Calculated properties

Mn_4 on F-terminated TiN(111), F filling every site of the next N layer, lowest heaped or upright form | r²SCAN+rVV10 (remark: an idealized termination) | shortest Mn-Mn internuclear distance in the cluster 2.58 angstrom | shortest distance to a surface F atom 2.11 angstrom | sum of the Bader charges of the cluster atoms 0.99 e | net spin magnetization of the cluster by Hirshfeld partitioning 8.9 Bohr magnetons | adhesion energy from a single-point free-cluster reference at the supported geometry (positive if bound) 1.20 eV
Mn_2 on θ-TaN(0001) terminated by 1 ML NH at the next N sites, lowest flat-lying form | DFT (PBEsol) (remark: an idealized termination) | shortest Mn-Mn internuclear distance in the cluster 2.47 angstrom | shortest distance to a surface N atom 1.90 angstrom | sum of the Bader charges of the cluster atoms 1.49 e | net spin magnetization of the cluster by Hirshfeld partitioning 0.0 Bohr magnetons | adhesion energy from a single-point free-cluster reference at the supported geometry (positive if bound) 4.86 eV